First-principles data

## Ba$_3$SrSe$_3$Te [Immm, No. 71]
DFT-HSE06 results
average nearest-neighbor distance around Sr (CN = 6): 3.298 Å